Calculations on a surface Ru atom (bonded to H and 9 Ru; level with the adsorbate-free surface's top heavy atom; one of 3 alike) beside adsorbed atomic H on clean (0001) surface of ruthenium (coverage 0.99 per nm²) with r²SCAN on r²SCAN+rVV10 geometries yield a Q$_{Bader}$ of Ru (ground state) of 0.02 e and a Bader charge on Ru in the core-hole state, including the charge of the hole of -0.26 e.